compound & system & method & remark & result \\
\hline
Pd$_{2}$Si(11$\bar{2}$1) (Fe2P type)–Mo(110) interface & - & r²SCAN+rVV10 & - & separation work 3.97 J m-2; adhesion work (no more than twice the surface energy of the metal) 3.97 J m-2; wetting angle θ 80 deg; interface distance d$_{int}$ 1.96 Å \\
TiCu$_{2}$Al contact to Si(111) & - & DFT-r2SCAN & - & γ$_{int}$ 0.72 J m-2 \\
VPt$_{2}$ contact to ZnSe(001) & - & r²SCAN with HSE06 band edges & this method failed its lab check & Φ$_{Bn}$ 1.30 eV; Φ$_{Bp}$ 0.99 eV \\
SrZr0.75Ti0.25O3/Ba0.5Pb0.5Zr0.5Ti0.5O3 on SrZr0.75Ti0.25O3(001) & - & a dielectric-dependent hybrid + spin-orbit coupling & this method failed a lab check: barrier for electrons & conduction-band edge of the second layer above that of the first layer -0.447 eV \\
SrSn$_{x}$Ti$_{1-x}$O$_{3}$ (x = 0.75)/PbTiO$_{3}$ interface, coherently strained to (001)-oriented SrSn$_{0.75}$Ti$_{0.25}$O$_{3}$ & - & a dielectric-dependent hybrid + spin-orbit coupling & - & valence-band edge of the first layer above that of the second layer -1.528 eV; calculated E$_{g}$(first layer) 5.160 eV; calculated E$_{g}$(second layer) 2.335 eV \\
cubic TiPtGe(100)/tetragonal Cu$_{2}$CdGeSe$_{4}$(001) & - & r²SCAN+rVV10 & - & ideal work of separation (W$_{sep}$) 2.02 J m-2; shortest interatomic distance across the interface 2.50 Å; interface dipole potential -0.10 eV \\
cubic CuBr(110)/cubic SiGe(110), fit 2 & - & r²SCAN+rVV10 & - & ideal work of adhesion 1.10 J m-2; shortest interatomic distance across the interface 2.27 Å; interface dipole energy 0.22 eV \\
TaB2 on AlGaN2(10-10) & - & r²SCAN with HSE06 band edges & this method failed its lab check & Φ$_{Bn}$ 1.16 eV; Φ$_{Bp}$ 3.03 eV \\
hexagonal InGaO$_{3}$(11$\bar{2}$0)/orthorhombic SiSe$_{2}$(010) & - & r²SCAN+rVV10 & - & ideal work of separation (W$_{sep}$) 0.39 J m-2; shortest interatomic distance across the interface 2.88 Å; interface dipole potential 0.68 eV \\
cubic InAs(110)/tetragonal CuInTe$_{2}$(110) junction & - & DFT-HSE06 & this method missed its lab check & conduction-band edge of the film above that of the substrate -0.86 eV \\
Ca-terminated CaSnO$_{3}$(010) (orthorhombic perovskite type)–Cu(111) interface & - & r²SCAN+rVV10 with HSE06 band edges & - & Φ$_{Bn}$ 0.75 eV \\
P-3m1 TiSe2(0001) on C2/c ZnSiO3(010) & - & r²SCAN+rVV10 & this method failed a lab check: work of separation & ideal work of separation (W$_{sep}$) 0.28 J m-2 \\
Pt/β-Ga$_{2}$O$_{3}$ junction, Pt(110) on β-Ga$_{2}$O$_{3}$(100), with N_O at the interface & areal density 1.89 × 10¹⁴ cm⁻² & DFT-r2SCAN & a nearly equal site gives another shift; an idealized interface; this method failed its lab check on Si and Ge & segregation energy E$_{seg}$ from the β-Ga$_{2}$O$_{3}$ bulk to the interface -1.64 eV; change in the conduction-band Schottky barrier with dopant segregation (doped − undoped) 0.31 eV \\
tetragonal Pa(110)/tetragonal Cu$_{2}$HgSiTe$_{4}$(103) & - & r²SCAN+rVV10 & this method failed a lab check: work of separation & ideal work of separation (W$_{sep}$) 1.51 J m-2 \\
F-43m ZnTe(110) on P-4m2 CdZnTe2(100) [zincblende (110)], fit 2 & - & r²SCAN+rVV10 with HSE06 band edges & not checked against measurements & valence-band edge of the film above that of the substrate -0.03 eV; conduction-band edge of the film above that of the substrate 0.48 eV \\
orthorhombic Ca$_{2}$GeO$_{4}$(100)/trigonal SrMg$_{2}$As$_{2}$(10$\bar{1}$1) junction & - & r²SCAN+rVV10 with HSE06 band edges & - & valence-band edge of the film above that of the substrate -3.54 eV; conduction-band edge of the film above that of the substrate 0.06 eV \\
orthorhombic AlGaN$_{2}$(100) [wurtzite (11-20)]/cubic MgAl$_{2}$O$_{4}$(111) & - & r²SCAN+rVV10 & - & ideal work of separation (W$_{sep}$) 2.24 J m-2; shortest interatomic distance across the interface 1.78 Å; interface dipole potential 2.10 eV \\
P63/mmc CrSb(0001) on P42/nmc HfO2(101) & - & r²SCAN+rVV10 with HSE06 band edges & this method failed a lab check: a barrier's change between two metals on one substrate & Φ$_{Bn}$ 0.95 eV; Φ$_{Bp}$ 5.36 eV \\
Fe(110)/GaTe monolayer & - & r²SCAN+rVV10 & - & unrelaxed work of separation W$_{sep}$ 1.221 J m-2; vertical distance between the monolayer and the surface 2.43 Å; WF of the contact 5.034 eV; vacuum level (VL) shift due to the added sheet -0.854 eV \\
RhSi contact to AlAs(001) & - & r²SCAN with HSE06 band edges & this method failed a lab check: a barrier's change between two contacts on one III–V crystal; this method failed a lab check: a barrier's change between two nitrides or other such compounds on Si or Ge & Φ$_{Bn}$ 0.90 eV; Φ$_{Bp}$ 1.09 eV \\
cubic TiRu(110)/cubic Ge(100) & - & r²SCAN+rVV10 with HSE06 band edges & this method failed a lab check: a barrier's change between two metals on one substrate & Φ$_{Bn}$ 0.61 eV; Φ$_{Bp}$ 0.06 eV \\
monoclinic NdCuS$_{2}$(001)/rhombohedral RbSmS$_{2}$(0001) & - & r²SCAN+rVV10 & - & ideal work of separation (W$_{sep}$) 0.21 J m-2; shortest interatomic distance across the interface 3.16 Å; interface dipole potential 1.86 eV \\
amorphous Dy$_{0.9}$Si$_{0.1}$O$_{1.55}$ gate dielectric on SiGe & - & DFT-r2SCAN & a learned potential made the glass; this method failed its lab check & ρ (insulator) 7.608 g/cm³; high-frequency dielectric constant of the insulator 3.649 \\
P3121 B2O3(01-11) on R3m MoS2(0001) & - & r²SCAN+rVV10 & - & ideal work of separation (W$_{sep}$) 0.25 J m-2; shortest interatomic distance across the interface 2.95 Å; interface dipole potential -0.06 eV \\
amorphous Ga$_{0.8}$Hf$_{0.2}$O$_{1.6}$ gate dielectric on Ge & - & DFT-r2SCAN & a learned potential made the glass; this method failed its lab check & ρ (insulator) 5.862 g/cm³; high-frequency dielectric constant of the insulator 3.481 \\
GaAs/Ge0.96875Sn0.03125 on GaAs(110) & - & HSE06 + spin-orbit coupling & - & valence-band edge of the first layer above that of the second layer -0.650 eV; calculated E$_{g}$(first layer) 1.304 eV; calculated E$_{g}$(second layer) 0.579 eV \\
KNb$_{x}$Sb$_{1-x}$O$_{3}$ (x = 0.25)/K$_{x}$Ag$_{1-x}$NbO$_{3}$ (x = 0.5) interface, coherently strained to (001)-oriented KNb$_{0.25}$Sb$_{0.75}$O$_{3}$ & - & a dielectric-dependent hybrid + spin-orbit coupling & - & valence-band edge of the first layer above that of the second layer -0.700 eV; calculated E$_{g}$(first layer) 3.201 eV; calculated E$_{g}$(second layer) 2.712 eV \\
TaN-terminated TaN(10$\bar{1}$1) (tungsten carbide structure)–Cu(001) interface & - & r²SCAN+rVV10 & - & separation work 2.79 J m-2; adhesion work (no more than twice the surface energy of the metal) 2.79 J m-2; wetting angle θ 68 deg; interface distance d$_{int}$ 2.00 Å \\
largely disordered HfPt on amorphous HfSiO$_{4}$, interfacial oxygen 4.5 nm⁻² & - & r²SCAN with HSE06 band edges & a learned potential made the glass; doubtful & Φ$_{Bp}$ 4.655 eV \\
ScCu$_{2}$Ga contact to InGaAs$_{2}$(001) & - & DFT-r2SCAN & - & γ$_{int}$ -0.15 J m-2 \\
C2/c Ba2ZnO3(001) on Fm-3m MgO(100) & - & r²SCAN+rVV10 with HSE06 band edges & - & valence-band edge of the film above that of the substrate 0.47 eV; conduction-band edge of the film above that of the substrate -1.75 eV \\
cubic TiRu(100)/orthorhombic SrSi$_{6}$N$_{8}$(100) & - & r²SCAN+rVV10 & this method failed a lab check: work of separation & ideal work of separation (W$_{sep}$) 3.44 J m-2 \\